Calculated properties

[r2SCAN] Ba4CoS5 (Pmc21): density = 4.35 g/cm³, energy above competing phases = 24 meV/atom, cohesive energy = 4.79 eV/atom
[r2SCAN] CuF₆Pd₂ (P2₁/c): density = 5.49 g/cm³, energy above competing phases = 10 meV/atom, cohesive energy = 3.47 eV/atom
[r2SCAN] HoVO₄ (holmium orthovanadate) (P4/nbm): density = 6.75 g/cm³, energy above competing phases = 76 meV/atom
[r2SCAN+rVV10] zinc-blende aluminum antimonide: density = 4.23 g/cm³, energy above competing phases = -238 meV/atom, cohesive energy = 3.51 eV/atom; vs lab value: density 4.22 g/cm³ (zincblende), cohesive energy 3.3 eV per atom (zincblende)
[r2SCAN+rVV10] NdPd2Sn (P63/mcm), no spin: density = 9.55 g/cm³, states at Fermi level = 0.599 per eV per atom
[r2SCAN+U] NbNi₂O₆Sc (Pc): density = 5.58 g/cm³, energy above competing phases = 82 meV/atom
[r2SCAN] K₂Se₈Ti₅ (Pm): density = 4.74 g/cm³, energy above competing phases = 69 meV/atom, cohesive energy = 4.37 eV/atom, states at Fermi level = 0.36 per eV per atom
[r2SCAN+U] La3Mg4Sb5O21 (C2): density = 5.81 g/cm³, energy above competing phases = 46 meV/atom